The band of the N-C stretch of CH2 bonded to C and N (mixed with the N-C stretch of CH3 bonded to N; C-C stretch of CH3 bonded to C; the 2nd highest in wavenumber of 3 such; one mode per cell) at the reacting site before the step O-H* + O-Hf(NEtMe)3* → (O)2Hf(NEtMe)2* + HNEtMe (earlier: Hf(NEtMe)4 binds at O-H and loses NEtMe as HNEtMe) on amorphous SiO$_2$ slab bearing 4.1 OH per square nanometer of surface (1.5 nm² cell) was studied in rev-vdW-DF2 (remark: not checked against measurements; one small patch, and a learned potential made the glass), where its IR intensity per cell with the field normal to the surface equals 0.4 km/mol.
The band of the antisymmetric Si-N stretch of N bonded to Hf and two Si (one mode per cell) at the reacting site after the step N-H* + N-HfCl3* → (N)2HfCl2* + HCl (earlier: HfCl4 binds at N-H and loses Cl as HCl) on β-Si$_3$N$_4$(0001) with NH$_2$ and NH coverages of 6.0 and 6.0 nm⁻² (1.5 nm² cell) was studied in rev-vdW-DF2 (remark: not checked against measurements; the product may have lower forms), where its IR intensity per cell with the field normal to the surface equals 48 km/mol.
The band of the skeletal bend at CH bonded to two C and Ru (mixed with the skeletal bend at Ru bonded to five C and two Si; bend of CH bonded to two C and Ru; the higher in wavenumber of 2 such; one mode per cell) at the reacting site after the step Si-H* + Ru(EtCp)(dmpd) → Si-Ru(EtCp)* + Hdmpd (dmpd = 2,4-dimethylpentadienyl) on H-saturated Si(100)-2×1 (two H per dimer, one on each Si) (1.2 nm² cell) was studied in PBEsol (remark: not checked against measurements; the product may have lower forms), where its IR intensity per cell with the field normal to the surface equals 0.2 km/mol.